Task: estimate the BLYP result for face-centered cubic gold.
Answer: K0 102 GPa
When Au (Fm-3m) is measured, the bulk modulus is 165 GPa (typical value).